reaction Ru(dmpd)2(g) + 3/2 (CH3)3CNH2(g) → Ru(s) + 37/4 C2H4(g) + 3/2 HCN(g), dmpd: 2,4-dimethylpentadienyl
functional: rev-vdW-DF2
remark: this method missed its lab check, putting depositions too far uphill
reaction energy (electronic): 8.66 eV
Gibbs reaction energy at 200 °C, all gases at 1 bar each: 1.25 eV
Gibbs reaction energy at 300 °C, all gases at 1 bar each: -0.12 eV
Gibbs reaction energy at 400 °C, all gases at 1 bar each: -1.48 eV

reaction Ti(N(CH3)2)3Cp(g) + 2 SiH3N(CH3)2(g) → TiSi2(s) + 5 CH3NCH2(g) + 5/2 C2H4(g) + 3 H2(g)
functional: rev-vdW-DF2
remark: this method missed its lab check, putting depositions too far uphill
reaction energy (electronic): 6.73 eV
Gibbs reaction energy at 200 °C, all gases at 1 bar each: 0.89 eV
Gibbs reaction energy at 300 °C, all gases at 1 bar each: -0.19 eV
Gibbs reaction energy at 400 °C, all gases at 1 bar each: -1.27 eV